{"compound": "LaPd2Al4Si", "space_group": "P4/nmm", "system": "neutral Pd vacancy (8-fold site), 32-atom cell", "method": "DFT-HSE06", "DOS near EF (about ±0.4 eV) [states/eV per atom]": 0.303}
{"compound": "tetragonal YZnSn2", "space_group": "P4/nmm", "system": "(100) slab, 8.6 Å film", "method": "HSEsol", "remark": "doubtful: it includes the strain energy of another functional's geometry", "γ_surf [J/m2]": 1.03}
{"compound": "orthorhombic Al6SO2Se6", "space_group": "Imm2", "method": "DFT-PBEsol", "formation energy per atom [eV/atom]": -1.24}
{"compound": "tetragonal Ta4CoAl", "space_group": "P4/mcc", "system": "neutral interstitial O atom (O_i), 24-atom cell", "method": "DFT-r2SCAN", "displacement d_max of the most displaced host atom [Å]": 0.248}
{"compound": "orthorhombic Fe6Co2PdPtNi6", "space_group": "Fmm2", "method": "PET-OMat-S (machine-learned potential)", "bulk modulus [GPa]": 115}
{"compound": "orthorhombic CrRh5", "space_group": "Cmmm", "system": "(010) slab, 5.6 Å film", "method": "DFT-PBEsol", "γ_surf [J/m2]": 2.58}
{"compound": "trigonal NbWSi2C4", "space_group": "P3m1", "system": "neutral vacant W site (VW), 32-atom cell, from the pure elements", "method": "TM", "remark": "doubtful: it includes the strain energy of another functional's geometry", "formation energy [eV]": 2.34}
{"compound": "monoclinic Pb6Se5", "space_group": "C2/m", "method": "DFT-PBEsol", "DOS near EF (about ±0.4 eV) [states/eV per atom]": 0.229}